Simulation summary

crystal & symmetry & theory & result & expt. \\
\hline
F4FeLi2 & Cmmm & PBE & volume 11 A^3/atom & - \\
BaO8P2V & C2/m & r2SCAN+U & largest site-resolved magnetic moment 0.80 μB; Js 0.00 T; energy change from FM to the most stable non-FM ordering -2 meV per magnetic atom & - \\
Rb2InH2(BH4) & P21/m & r2SCANh & formation energy per atom -0.3 eV per atom & - \\
AgTe3 & P2_1/c & r2SCAN & calculated bandgap 0.1 eV & AgTe3 (phase not stated): band gap 0 eV (a metal, no gap) \\